Simulation summary

NdRu2O5 (Pnma, No. 62) by DFT-r2SCAN → formation energy -1.92 eV/atom
Cr2InAs3 (Cmc21, No. 36) by r2SCAN+rVV10 → formation energy -0.23 eV/atom
FeAl3C3 (R3m, No. 160) by DFT-r2SCAN → formation energy 0.07 eV/atom
LaFe4Si2 (P4/nmm, No. 129) by DFT-r2SCAN → formation energy -0.30 eV/atom
anti-K2NiF4-type Ca4Sb2O by DFT-r2SCAN → formation energy -1.86 eV/atom
Rb2SrBeH6 (Cmc21) by DFT-r2SCAN → formation energy -0.36 eV/atom
LaCu3O2(CO3) (P21/c) by r2SCAN+rVV10 → formation energy -1.67 eV/atom
TaW2N5 (C2/m, No. 12) by DFT-r2SCAN → formation energy -0.63 eV/atom
GaHfN2 (P-3m1) by DFT-r2SCAN → formation energy -1.10 eV/atom
Ag5SbPON (P1, No. 1) by r2SCAN+rVV10 → formation energy -0.39 eV/atom
Ti3Nb2Sb (C222, No. 21) by DFT-r2SCAN → formation energy -0.29 eV/atom
AuSbF2 (Cmcm, No. 63) by DFT-r2SCAN → formation energy -1.46 eV/atom